PBEsol+DMFT at 600 K, paramagnetic run on V2SiO4 in Fddd, #70 finished: highest DMFT-calculated instantaneous local moment along the quantization axis = 2.98 μ_B, DMFT long-time local moment along one axis in the paramagnetic state, maximum over sites = 2.91 μ_B, PM-phase electronic gap within DMFT = 2.5 eV
DFT (PBEsol) run on Y2CrCo3 in R-3m, #166 (remark: the magnetic order is undecided) finished: net spin moment = 0.00 μB/atom
DFT (r2SCAN) run on Y5Si2 in P21/m (remark: the magnetic order is undecided) finished: maximum local magnetic moment = 0.32 μ_B, μ_0M = 0.22 T, abs((N_↑ − N_↓)/(N_↑ + N_↓)) at E_F = 47 %, min(E_non-FM) − E_FM = 1 meV per magnetic atom
DFT (r2SCAN) run on Ti18TaFeC20 in I4/m, #87 (remark: the magnetic order is undecided) finished: maximum local magnetic moment = 2.25 μ_B, μ_0M = 0.00 T, abs((N_↑ − N_↓)/(N_↑ + N_↓)) at E_F = 0.00 %, min(E_non-FM) − E_FM = -3 meV per magnetic atom
r²SCAN+rVV10 run on Al2TiTe5 in P3m1, #156 finished: formation enthalpy = -0.59 eV/atom
r²SCAN+U run on Co2GeO5 in P2_1/c, #14 finished: formation enthalpy = -1.43 eV/atom
r²SCAN+U run on Ba2VO4 in P2_1/c, #14 finished: calculated density = 5.33 g cm⁻³, decomposition energy ΔE_d (compound minus competing phases) = -8 meV per atom
DFT (r2SCAN) run on Sr2CoTeSe5 in P1, #1 (remark: the magnetic order is undecided) finished: maximum local magnetic moment = 1.27 μ_B, μ_0M = 0.04 T, abs((N_↑ − N_↓)/(N_↑ + N_↓)) at E_F = 57 %, min(E_non-FM) − E_FM = 0.0 meV per magnetic atom